When a slab model of the monoclinic Hf0.5Zr0.5O2 (111) surface (P21/c, free-standing, 3 cation layers) (alternate-plane Hf/Zr ordering, with in-plane lattice relaxation, areas of the bulk-truncated slab, bare surfaces) is calculated with HSE06 on r²SCAN+rVV10 geometries (remark: not checked against measurements; the k-mesh can miss a band edge), the electron affinity (from the bulk band edge, mean of both faces) is 2.63 eV.
When a free-standing (0001) film of 8 cation layers cut from α (corundum, R-3c) Al2O3 (indexed on a 4.8 × 4.8 × 13.0 Å cell, with 1 HCl taken up on each face per 20 Å² cell) is calculated with one-shot HSE06 on r²SCAN+rVV10 orbitals and geometries (remark: not checked against measurements; sensitive to the arrangement of H; the k-mesh can miss a band edge), the electron affinity (from the bulk band edge, mean of both faces) is 2.01 eV.
When a (11-20) slab in vacuum with 10 cation layers cleaved from bulk wurtzite AlN (space group P6_3mc) (each surface carrying 1 added HF per 27 Å²) is calculated with r²SCAN+rVV10 (remark: not checked against measurements; sensitive to the arrangement of H; the k-mesh can miss a band edge), the electron affinity (from the bulk band edge, mean of both faces) is 2.40 eV.
When a Pca2_1 ZrO2 (111) slab in vacuum (10 cation layers) (c as the polar axis, unpassivated) is calculated with one-shot HSE06 on r²SCAN+rVV10 orbitals and geometries (remark: not checked against measurements; the k-mesh can miss a band edge), the electron affinity (from the bulk band edge, polarization's positive face) is 0.90 eV and the electron affinity (from the bulk band edge, polarization's negative face) is 4.20 eV.